{"compound": "low-density a-InGaZnO4 (ρ = 5.53 g/cm³)", "system": "In atom (bonded to 5 O; to 6 O without the defect; 2.56 Å from the defect) at an O vacancy (charge +2; the missing O was bonded to 3 In and 1 Ga; nearest metals Ga at 2.1 Å, In at 2.3 Å, In at 2.6 Å, In at 2.6 Å and Ga at 3.3 Å)", "method": "r2SCAN meta-GGA", "remark": "not checked against measurements; a learned potential made the glass; includes a lasting rearrangement of the glass; without the cell's charged background, about 0.2 eV higher per unit of positive charge; with the core hole its sign may differ", "initial-state In 1s binding-energy shift (relative to its element's mean in the defect-free film) [eV]": 0.34, "initial-state In 1s binding-energy shift (relative to the same atom without the defect) [eV]": 0.31}